Within CHGNet 0.3.0 (machine-learned potential), NaCuSe (space group P4/nmm, #129) (uniaxial strain ε = +1% along [110]) is found to have a lowest optical phonon at the zone centre (negative if imaginary) of 41.55 cm⁻¹.
Within r2SCAN+D3(BJ), BeBr2 (space group Ibam, #72) is found to have a lowest optical phonon at the zone centre (negative if imaginary) of 51.64 cm⁻¹.
SrMgTi2O6 (space group I4mm, #107) was studied in SevenNet-0 (machine-learned potential), where its lowest optical phonon at the zone centre (negative if imaginary) equals -82.57 cm⁻¹.
Within PBE, rutile GeO2 (space group P42/mnm, #136) (biaxially strained by +2% in the (100) plane, cell otherwise fixed) is found to have a lowest optical phonon at the zone centre (negative if imaginary) of 166.5 cm⁻¹.
Within LDA, GaBPSb (space group Pmm2) is found to have a lowest optical phonon at the zone centre (negative if imaginary) of 101.6 cm⁻¹.
Within MACE-MPA-0 (machine-learned potential), A15 Zr3Sn (space group Pm-3n, #223) is found to have a lowest optical phonon at the zone centre (negative if imaginary) of 91.82 cm⁻¹.
BaSnZrNbO6 (space group F-43m) was studied in SevenNet-l3i5 (machine-learned potential), where its lowest optical phonon at the zone centre (negative if imaginary) equals -62.58 cm⁻¹.
Within SevenNet-0 (machine-learned potential), Li2MnV3O8 (space group R3m, #160) is found to have a lowest optical phonon at the zone centre (negative if imaginary) of -175.4 cm⁻¹.
Within rev-vdW-DF2, ordered W0.5Mo0.5Se0.5Te1.5 (space group P3m1, #156) (external pressure of 2 GPa) is found to have a lowest optical phonon at the zone centre (negative if imaginary) of 30.79 cm⁻¹.
zinc-blende GaAs (biaxially strained by +3% in the (001) plane, cell otherwise fixed) was studied in bond-order (force field), where its lowest optical phonon at the zone centre (negative if imaginary) equals 283.4 cm⁻¹.
Within PET-OMat-S (machine-learned potential), CuMgSe2 (space group R3m) is found to have a lowest optical phonon at the zone centre (negative if imaginary) of 48.98 cm⁻¹.
Within CHGNet 0.3.0+D3(BJ) (machine-learned potential), rutile SnO2 (space group P42/mnm) (+1.5% uniaxial strain along [001]) is found to have a lowest optical phonon at the zone centre (negative if imaginary) of 85.29 cm⁻¹.